## YSbTe2Se, nanosheet
r2SCAN+D3(BJ)-ATM results
remark: doubtful
VBM depth below vacuum: 6.24 eV

## WS2 (tungsten disulfide), nanosheet
DFT (LDA) results
VBM depth below vacuum: 5.93 eV

## Ga3TeSeS, sheet, +3% biaxial strain in its plane
DFT (LDA) results
VBM depth below vacuum: 5.80 eV

## WSSe, nanosheet
vdW-DF-C09 results
remark: doubtful
VBM depth below vacuum: 5.49 eV

## GeS, sheet, -0.75% biaxial strain in its plane
RPBE results
VBM depth below vacuum: 4.98 eV

## ZrSe2 (zirconium diselenide), nanosheet
DFT-PBEsol results
VBM depth below vacuum: 5.53 eV

## Sb2S3 (antimony trisulfide), nanosheet
DFT-PBE results
VBM depth below vacuum: 5.91 eV

## Ga2Sb2S3Te3, nanosheet
DFT-PBEsol results
remark: doubtful
VBM depth below vacuum: 5.00 eV

## GeSSe, nanosheet
PW91 results
remark: doubtful
VBM depth below vacuum: 6.11 eV

## TiSeTe, nanosheet
DFT-PBE results
VBM depth below vacuum: 5.43 eV

## ordered MoS0.5Se1.5, nanosheet
hybrid DFT (HSE06) results
remark: doubtful
VBM depth below vacuum: 5.72 eV

## MgSc2Se4 (magnesium scandium selenide), nanosheet
DFT-PBEsol results
VBM depth below vacuum: 5.62 eV

## In5GaTe4Se2, nanosheet
hybrid DFT (HSE06) results
VBM depth below vacuum: 5.95 eV

## MoTe2 (molybdenum ditelluride), nanosheet
HSE06@PBE results
VBM depth below vacuum: 4.97 eV

## HfO2 (hafnium oxide), nanosheet, on the lattice of PtO2
optB88-vdW results
VBM depth below vacuum: 8.51 eV

## SnSb2Te4, nanosheet, -1.5% biaxial strain in its plane
DFT (r2SCAN) results
VBM depth below vacuum: 4.77 eV

## Hg2ClBr3, sheet
PBE+D3(BJ) results
remark: doubtful: it relaxed to a cell whose proportions differ from the given one's by over 8%
VBM depth below vacuum: 7.11 eV

## ZrS2, sheet, +1.5% uniaxial strain along a shortest lattice vector, other dimensions held
PBE0@PBE results
VBM depth below vacuum: 7.37 eV

## GaSBr, nanosheet
DFT-PBEsol results
VBM depth below vacuum: 6.29 eV

## Sb2Se2Te, nanosheet, +3% biaxial strain in its plane
DFT-PBE results
remark: doubtful
VBM depth below vacuum: 5.19 eV

## CaSnO2, nanosheet
DFT (LDA) results
VBM depth below vacuum: 4.08 eV

## ordered GaSe0.5S0.5, nanosheet
DFT (r2SCAN) results
remark: doubtful
VBM depth below vacuum: 6.17 eV

## ordered GaTe0.5Se0.5, nanosheet
DFT-PBEsol results
remark: doubtful
VBM depth below vacuum: 5.40 eV

## ordered WS0.5Se1.5, nanosheet, +1.6% uniaxial strain in its plane, at right angles to a shortest lattice vector, other dimensions held
HSE06@PBE results
remark: doubtful
VBM depth below vacuum: 5.58 eV